DFT results

| Compound | Symmetry | Method | Remark | Enthalpy of formation [eV atom⁻¹] |
|---|---|---|---|---|
| BaBi$_{2}$O$_{4}$ | #227 | LAK | doubtful: it includes the strain energy of another functional's geometry | -1.7 |